We ran r2SCAN on Mg$_2$Zn$_2$SeTe$_3$ in P3m1 and found that its energy of formation is -0.88 eV/atom.
When NaPb4Ta3O12 in Im-3m is calculated with r2SCAN, the energy of formation is -2.23 eV/atom.
We ran LDA on ordered Cd$_{0.4}$Mg$_{0.6}$Se in I-4m2 (remark: doubtful: it includes the strain energy of another functional's geometry) and found that its energy of formation is -0.91 eV/atom.
When NaBaCdP in P4/nmm is calculated with PBEsol, the energy of formation is -0.36 eV/atom.